| crystal | space group | system | theory | remark | result |
|---|---|---|---|---|---|
| TiRu₈ | I4/mmm | - | PET-MAD-S 1.6 (machine-learned potential) | - | polycrystalline shear modulus in the Voigt-Reuss-Hill approximation 104.7 GPa; Hill-averaged Young's modulus 274.7 GPa; single-crystal elastic constant C11 393.8 GPa; single-crystal elastic constant C12 139.1 GPa; single-crystal elastic constant C13 196.8 GPa; single-crystal elastic constant C33 338.9 GPa |
| TaMnIrRh | I4̄m2 | - | PET-OMat-S (machine-learned potential) | doubtful: it relaxed to a cell whose proportions differ from the given one's by over 8% | polycrystalline shear modulus in the Voigt-Reuss-Hill approximation 79.42 GPa; Hill-averaged Young's modulus 210.4 GPa; polycrystalline Poisson's ratio ν (Hill average) 0.325; longitudinal acoustic velocity (polycrystalline average) 4.569 km/s; polycrystalline shear wave velocity 2.329 km/s; θD from the mean sound velocity 314.6 K |
| ordered Mg₀.₅Cd₀.₅S | P4/mmm | - | GGA-PBEsol | - | polycrystalline shear modulus in the Voigt-Reuss-Hill approximation 44.31 GPa; Hill-averaged Young's modulus 112.8 GPa; single-crystal elastic constant C11 141.5 GPa; single-crystal elastic constant C12 56.53 GPa; single-crystal elastic constant C13 49.71 GPa; single-crystal elastic constant C33 147.8 GPa |
| SrAg₄Ge₃ | P4/mmm | - | MACE-MPA-0 (machine-learned potential) | - | polycrystalline shear modulus in the Voigt-Reuss-Hill approximation 22.08 GPa; Hill-averaged Young's modulus 59.09 GPa; single-crystal elastic constant C11 100.2 GPa; single-crystal elastic constant C12 30.74 GPa; single-crystal elastic constant C13 48.11 GPa; single-crystal elastic constant C33 92.88 GPa |
| Ba₂CoAgN | P4/mmm | - | MACE-MPA-0 (machine-learned potential) | - | polycrystalline shear modulus in the Voigt-Reuss-Hill approximation 17.24 GPa; Hill-averaged Young's modulus 45.54 GPa; single-crystal elastic constant C11 64.95 GPa; single-crystal elastic constant C12 16.55 GPa; single-crystal elastic constant C13 22.56 GPa; single-crystal elastic constant C33 161.0 GPa |
| Si3Bi4 | P-43m | - | GGA-PBEsol | - | polycrystalline shear modulus in the Voigt-Reuss-Hill approximation 17.99 GPa; Hill-averaged Young's modulus 47.36 GPa; single-crystal elastic constant C11 61.27 GPa; single-crystal elastic constant C12 33.95 GPa; single-crystal elastic constant C44 21.62 GPa; polycrystalline Poisson's ratio ν (Hill average) 0.317 |
| Cd3Zn2Se4Te | R3m | - | GGA-PBEsol | - | polycrystalline shear modulus in the Voigt-Reuss-Hill approximation 17.62 GPa; Hill-averaged Young's modulus 47.52 GPa; single-crystal elastic constant C11 76.90 GPa; single-crystal elastic constant C12 38.32 GPa; single-crystal elastic constant C13 36.71 GPa; single-crystal elastic constant C33 94.16 GPa |
| Nb2W4Mo3 | P-3m1 | - | SevenNet-0 (machine-learned potential) | - | polycrystalline shear modulus in the Voigt-Reuss-Hill approximation 38.97 GPa; Hill-averaged Young's modulus 111.5 GPa; single-crystal elastic constant C11 320.8 GPa; single-crystal elastic constant C12 247.8 GPa; single-crystal elastic constant C13 233.3 GPa; single-crystal elastic constant C33 322.5 GPa |
| PbSi₇C₂ | Imm2 | - | PET-OMat-S (machine-learned potential) | - | polycrystalline shear modulus in the Voigt-Reuss-Hill approximation 44.97 GPa; Hill-averaged Young's modulus 116.1 GPa; polycrystalline Poisson's ratio ν (Hill average) 0.291; longitudinal acoustic velocity (polycrystalline average) 5.910 km/s; polycrystalline shear wave velocity 3.209 km/s; θD from the mean sound velocity 420.7 K |
| TiTaIrNi5 | Pmm2 | - | PET-OMat-S (machine-learned potential) | - | polycrystalline shear modulus in the Voigt-Reuss-Hill approximation 102.7 GPa; Hill-averaged Young's modulus 265.8 GPa; polycrystalline Poisson's ratio ν (Hill average) 0.294; longitudinal acoustic velocity (polycrystalline average) 5.455 km/s; polycrystalline shear wave velocity 2.949 km/s; θD from the mean sound velocity 421.6 K |
| ordered Sr₃Sn₀.₅Si₀.₅O | P4/mmm | fixed Ca₆SnSiO₂ cell | SevenNet-l3i5 (machine-learned potential) | - | polycrystalline shear modulus in the Voigt-Reuss-Hill approximation 43.74 GPa; Hill-averaged Young's modulus 117.9 GPa; single-crystal elastic constant C11 186.4 GPa; single-crystal elastic constant C12 110.4 GPa; single-crystal elastic constant C13 91.93 GPa; single-crystal elastic constant C33 204.1 GPa |
| CuPt-ordered In2PAs | R3m | - | r2SCAN meta-GGA | - | polycrystalline shear modulus in the Voigt-Reuss-Hill approximation 31.69 GPa; Hill-averaged Young's modulus 81.44 GPa; E − E(P3m1) -6.21 meV atom⁻¹; polycrystalline Poisson's ratio ν (Hill average) 0.285; empirical-model Hv 4.785 GPa |